{"formula": "TaPd2", "sg": "#71", "case": "substitutional Ag on the Pd site, substituted fraction x = 1/18", "xc": "DFT-PBEsol", "energy of substitution [eV]": 1.1}
{"formula": "MgTiF6", "sg": "#225", "case": "substitutional Bi on the Mg site, substituted fraction x = 1/4", "xc": "DFT-r2SCAN", "average bond length at the dopant site (6 nearest neighbors) [angstrom]": 2.234, "change in average atomic volume [%]": -4.482}
{"formula": "Co2Ni7", "sg": "#162", "case": "(11-20) surface, slab thickness = 8.5 Å", "xc": "DFT-PBEsol", "mean density of states in a window of roughly ±0.2 eV centred on E_F [states/eV per atom]": 1.326, "DOS spin polarization near E_F [%]": -73.50, "maximum atom-resolved spin moment [μB]": 1.834}
{"formula": "Mg3RhPt2", "sg": "#164", "case": "(10-10) surface, slab thickness = 11.4 Å", "xc": "DFT-HSE06", "WF [eV]": 4.0}
{"formula": "Mn3Pt", "sg": "#221", "case": "substitutional Ru on the Mn site, Ru doping level: 4.17%", "xc": "DFT-PBEsol", "remark": "doubtful", "mean density of states in a window of roughly ±0.4 eV centred on E_F [states/eV per atom]": 0.851, "DOS spin polarization near E_F [%]": -2.27, "maximum atom-resolved spin moment [μB]": 2.727}
{"formula": "triclinic CaGe2O5", "case": "substitutional Ta on the Ca site, substituted fraction x = 1/4", "xc": "DFT-r2SCAN", "energy of substitution [eV]": 5.1}
{"formula": "BaMgAgGe2", "sg": "#119", "case": "substitutional Sn on the Ge site, substituted fraction x = 1/10", "xc": "DFT-PBEsol", "mean density of states in a window of roughly ±0.4 eV centred on E_F [states/eV per atom]": 0.283}
{"formula": "Ag3Cu7", "sg": "#99", "xc": "BEEF-vdW", "mean density of states in a window of roughly ±0.2 eV centred on E_F [states/eV per atom]": 0.294}
{"formula": "ordered In0.875Ga0.125P0.875Sb0.125", "sg": "#8", "case": "neutral In self-interstitial, 32-atom supercell", "xc": "DFT (LDA)", "theoretical energy gap between occupied and unoccupied states [eV]": 0.000}
{"formula": "CaPdP", "sg": "#26", "xc": "DFT-HSE06", "K_0 [GPa]": 88}
{"formula": "C15 TaCo2", "sg": "#227", "case": "substitutional Ru on the Ta site, substituted fraction x = 1/8", "xc": "PBEsol+DMFT", "max. long-lived d moment (PM state) [μB]": 0.303, "largest unscreened (instantaneous) d-shell local moment [μB]": 1.517}
{"formula": "TiGe", "case": "(001) film, about 9 Å thick, with Si for the outermost Ti", "xc": "WC", "WF [eV]": 4.6}
{"formula": "zinc-blende InSb", "sg": "#216", "xc": "DFT-PBEsol", "longitudinal acoustic velocity (polycrystalline average) [km/s]": 3.491, "speed of sound (shear waves, polycrystal) [km/s]": 1.870, "Debye temperature from elastic constants [K]": 190.7, "observed": "longitudinal speed of sound 3.8 km/s, transverse speed of sound 1.91 km/s (293 K), Debye temperature 206 K (calorimetric)"}
{"formula": "TaMo3Ir8Co4", "sg": "#8", "xc": "MACE-MPA-0 (machine-learned potential)", "speed of sound (shear waves, polycrystal) [km/s]": 3.081, "Debye temperature from elastic constants [K]": 425.8}
{"formula": "Ruddlesden-Popper Ba2ZrO4", "sg": "#139", "case": "substitutional Sc on the Zr site, substituted fraction x = 1/5", "xc": "OFR2", "M_tot per cell [μB]": 1, "maximum atom-resolved spin moment [μB]": 0.143}
{"formula": "pyrite IrO2", "case": "substitutional As on the Ir site, substituted fraction x = 1/16", "xc": "r²SCAN+SOC", "mean density of states in a window of roughly ±0.4 eV centred on E_F [states/eV per atom]": 0.526}
{"formula": "Sr4HgPb2", "sg": "R-3m", "case": "Lu substituting for Sr (7-fold site), 1 in 16", "xc": "r²SCAN+rVV10", "remark": "doubtful: the moment doesn't fit the electron count, so bands are partly filled on this k-mesh", "M_tot per cell [μB]": 0.708, "maximum atom-resolved spin moment [μB]": 0.040}
{"formula": "Sc3GaO6", "sg": "#36", "case": "substitutional Al on the Ga site, substituted fraction x = 1/4", "xc": "DFT-HSE06", "theoretical widest band gap in the vicinity of the Fermi level [eV]": 5.871, "theoretical energy gap between occupied and unoccupied states [eV]": 5.871}
{"formula": "L10 CoPt", "xc": "RPA@PBEsol", "remark": "doubtful: it includes the strain energy of another functional's geometry", "mixing energy relative to Co and Pt in the Fm-3m structure [meV per atom]": -152.5}
{"formula": "TiSnSSe3", "sg": "#8", "xc": "rVV10", "volume per atom [Å³ per atom]": 24}
{"formula": "ordered Sn0.1875Si0.3125Ge0.5", "sg": "#156", "case": "substitutional B on the Si site (site 1 of 5), substituted fraction x = 1/15", "xc": "DFT-r2SCAN", "energy of substitution [eV]": 1.2}
{"formula": "Ta3RuSe8", "sg": "#8", "case": "neutral Ru antisite on the Se site (site 1 of 4), 24-atom supercell", "xc": "r²SCAN+rVV10", "mean outward displacement of first-shell atoms from the defect site [angstrom]": -0.159, "maximum host-atom displacement [angstrom]": 0.250}
{"formula": "Co2Cu5Al", "sg": "Pmm2", "xc": "DFT-PBEsol", "ΔH_f [eV atom⁻¹]": 0.0}
{"formula": "Zr2Pd9Ge", "sg": "#123", "xc": "DFT-PBEsol", "mean density of states in a window of roughly ±0.4 eV centred on E_F [states/eV per atom]": 0.206}